Simulation summary

Formula, Space group, Theory, Compression modulus [GPa]
Ga2In3Sb5, "I-4m2, #119", PET-OMAD-S (machine-learned potential), 44
GeNi5, "Cmmm, #65", DFT (PBEsol), 222
GeHfTi, "P4/nmm, #129", DFT (PBEsol), 122
BaCa2O6Sr3, "C2/m, #12", DFT (PBEsol), 93